Calculated properties

With LDA, we obtain for a neutral As vacancy in Ga3P2As in I-4m2 (30-atom cell) a mean outward NN displacement Δr around the defect of -0.366 angstrom and a maximum host-atom displacement Δr_max of 0.434 angstrom.
With PBEsol, we obtain for a neutral Mg-site vacancy (VMg) (site 2 of 4) in Mg4Se3Te in Cm, No. 8 (32-atom host supercell) a mean outward NN displacement Δr around the defect of -0.344 angstrom and a maximum host-atom displacement Δr_max of 0.714 angstrom.
Calculations on a neutral Sb-on-Ga antisite (next to 3 As and 1 Sb) in In2GaAs2Sb in P3m1 (36-atom cell) with PBEsol yield a mean outward NN displacement Δr around the defect of 0.223 angstrom and a maximum host-atom displacement Δr_max of 0.311 angstrom.
Calculations on a neutral O vacancy (4-fold site) in ZrO2 in Pca21 (24-atom cell) with r2SCAN yield a mean outward NN displacement Δr around the defect of 0.000 angstrom and a maximum host-atom displacement Δr_max of 0.079 angstrom.
Calculations on a neutral In-site vacancy (VIn) (site 3 of 4) in In3SbBi2 in Pmm2, No. 25 (24-atom host supercell) with PBEsol yield a mean outward NN displacement Δr around the defect of -0.057 angstrom and a maximum host-atom displacement Δr_max of 0.234 angstrom.
With PBE, we obtain for a neutral Pb-site vacancy (VPb) (next to 6 S) in Pb4S2SeTe in R3m, No. 160 (32-atom host supercell) a mean outward NN displacement Δr around the defect of 0.195 angstrom and a maximum host-atom displacement Δr_max of 0.278 angstrom.
With PBEsol, we obtain for a neutral Hf-site vacancy (VHf) in tetragonal hafnium(IV) oxide (48-atom host supercell) a mean outward NN displacement Δr around the defect of 0.097 angstrom and a maximum host-atom displacement Δr_max of 0.195 angstrom.
With PBEsol, we obtain for a neutral Ge antisite on the Ti site (GeTi) in Mg2TiGeO6 in R3, No. 146 (40-atom host supercell) a mean outward NN displacement Δr around the defect of -0.038 angstrom and a maximum host-atom displacement Δr_max of 0.051 angstrom.
With r2SCAN+rVV10, we obtain for a neutral Se-site vacancy (VSe) (next to 3 Ta) in TaWS2Se2 in P3m1, No. 156 (24-atom host supercell) a mean outward NN displacement Δr around the defect of 0.167 angstrom and a maximum host-atom displacement Δr_max of 0.396 angstrom.
Calculations on a neutral Sc antisite on the La site (ScLa) in LaScAl2O6 in Imm2, No. 44 (40-atom host supercell) with r2SCAN yield a mean outward NN displacement Δr around the defect of -0.207 angstrom and a maximum host-atom displacement Δr_max of 0.347 angstrom.
With PBE, we obtain for a neutral N vacancy in Ta6CN2 in P-31m (27-atom cell) a mean outward NN displacement Δr around the defect of -0.005 angstrom and a maximum host-atom displacement Δr_max of 0.030 angstrom.
With PBE, we obtain for a neutral Ge antisite on the Sn site (GeSn) (site 1 of 2) in Sn3GeO8 in C2/m, No. 12 (36-atom host supercell) a mean outward NN displacement Δr around the defect of -0.119 angstrom and a maximum host-atom displacement Δr_max of 0.144 angstrom.
Calculations on a neutral S-site vacancy (VS) (site 3 of 3) in CdHg4S5 in I-4m2, No. 119 (30-atom host supercell) with PBEsol yield a mean outward NN displacement Δr around the defect of -0.309 angstrom and a maximum host-atom displacement Δr_max of 0.865 angstrom.
Calculations on a neutral La-site vacancy (VLa) (site 4 of 6) in MgLa6In in Cm, No. 8 (24-atom host supercell) with PBE yield a mean outward NN displacement Δr around the defect of -0.056 angstrom and a maximum host-atom displacement Δr_max of 0.284 angstrom.
Calculations on a neutral Al-on-Ga antisite (site 1 of 3) in GaAlN2 in Cm (48-atom cell) with PBE yield a mean outward NN displacement Δr around the defect of -0.054 angstrom and a maximum host-atom displacement Δr_max of 0.060 angstrom.
With PBEsol, we obtain for a neutral Fe antisite on the Al site (Fe_Al) in Heusler VFe2Al (32-atom host supercell) a mean outward NN displacement Δr around the defect of -0.017 angstrom and a maximum host-atom displacement Δr_max of 0.017 angstrom.
Calculations on a neutral Si-site vacancy (VSi) in CoNi3Si8 in Fmmm, No. 69 (24-atom host supercell) with PBE yield a mean outward NN displacement Δr around the defect of 0.015 angstrom and a maximum host-atom displacement Δr_max of 0.069 angstrom.
Calculations on a neutral Cd antisite on the Au site (CdAu) in AuCd in R-3m, No. 166 (32-atom host supercell) with PBEsol yield a mean outward NN displacement Δr around the defect of 0.006 angstrom and a maximum host-atom displacement Δr_max of 0.055 angstrom.
Calculations on a neutral Si antisite on the Ru site (SiRu) in B2 SiRu (32-atom host supercell) with PBEsol yield a mean outward NN displacement Δr around the defect of 0.045 angstrom and a maximum host-atom displacement Δr_max of 0.045 angstrom.
With PBE+D3(BJ), we obtain for a neutral Mg antisite on the I site (MgI) in CdI2-type magnesium diiodide (27-atom host supercell) a mean outward NN displacement Δr around the defect of -0.642 angstrom and a maximum host-atom displacement Δr_max of 0.654 angstrom.
Calculations on a neutral Mg-site vacancy (VMg) in MgZnF4 in Cmmm, No. 65 (biaxial ε_∥ = -2% on (001) ≡ {001}_tet, 24 atoms/cell) with PBE yield a mean outward NN displacement Δr around the defect of 0.132 angstrom and a maximum host-atom displacement Δr_max of 0.162 angstrom.
With PBEsol, we obtain for a neutral C vacancy (site 5 of 5) in SnSi4C5 in R3m (40-atom cell) a mean outward NN displacement Δr around the defect of 0.026 angstrom and a maximum host-atom displacement Δr_max of 0.143 angstrom.
Calculations on a neutral Ag-site vacancy (VAg) (6-fold site) in SrAg4AsSb in R3m, No. 160 (28-atom host supercell) with PBEsol yield a mean outward NN displacement Δr around the defect of -0.186 angstrom and a maximum host-atom displacement Δr_max of 0.217 angstrom.
With r2SCAN, we obtain for a neutral O-site vacancy (VO) (site 1 of 4) in Cd2MoWO8 in P2, No. 3 (24-atom host supercell) a mean outward NN displacement Δr around the defect of -0.189 angstrom and a maximum host-atom displacement Δr_max of 0.759 angstrom.
Calculations on a neutral Sn antisite on the Hf site (SnHf) in Hf2Sn2S7Se in Cm, No. 8 (24-atom host supercell) with r2SCAN yield a mean outward NN displacement Δr around the defect of 0.021 angstrom and a maximum host-atom displacement Δr_max of 0.126 angstrom.
With PBEsol, we obtain for a neutral Hf antisite on the Ti site (HfTi) (site 1 of 2) in HfWTi2O8 in Cmm2, No. 35 (24-atom host supercell) a mean outward NN displacement Δr around the defect of 0.076 angstrom and a maximum host-atom displacement Δr_max of 0.120 angstrom.
Calculations on a neutral In-site vacancy (VIn) in CdInAlO4 in Cm, No. 8 (-1.6% biaxial strain in the (11-20) plane of the ordered structure, 28-atom supercell) with PBEsol yield a mean outward NN displacement Δr around the defect of 0.176 angstrom and a maximum host-atom displacement Δr_max of 0.274 angstrom.
With PBE, we obtain for a neutral S antisite on the Ni site (SNi) in dwornikite (H2NiSO5) (36-atom host supercell) a mean outward NN displacement Δr around the defect of 0.278 angstrom and a maximum host-atom displacement Δr_max of 0.896 angstrom.
Calculations on a neutral Ge vacancy in rhombohedral GeSe in R3m (32-atom cell) with rev-vdW-DF2 yield a mean outward NN displacement Δr around the defect of 0.035 angstrom and a maximum host-atom displacement Δr_max of 0.122 angstrom.
Calculations on a neutral Al-site vacancy (VAl) (site 3 of 4) in CuAl7 in R-3m, No. 166 (32-atom host supercell) with PBE yield a mean outward NN displacement Δr around the defect of -0.034 angstrom and a maximum host-atom displacement Δr_max of 0.074 angstrom.
With PBEsol, we obtain for a neutral Bi-site vacancy (VBi) in Li2NbBiO6 in R3, No. 146 (40-atom host supercell) a mean outward NN displacement Δr around the defect of 0.277 angstrom and a maximum host-atom displacement Δr_max of 0.558 angstrom.
Calculations on a neutral Au-site vacancy (VAu) (next to 2 Ag and 10 Au) in AgAu7 in Fm-3m, No. 225 (32-atom host supercell) with r2SCAN yield a mean outward NN displacement Δr around the defect of -0.054 angstrom and a maximum host-atom displacement Δr_max of 0.075 angstrom.